DFT results

Crystal  Space group  Method  Energy of formation [eV/atom]
trigonal BeO88Sr7Ta32  P3  r²SCAN  -3.2
orthorhombic BeGaO4V  Pnma  r²SCAN  -2.5
tetragonal Lu2O6W  P42/mnm  r²SCAN  -3.2
monoclinic N10SrTa4Ti2  Cm  r²SCAN  -1.4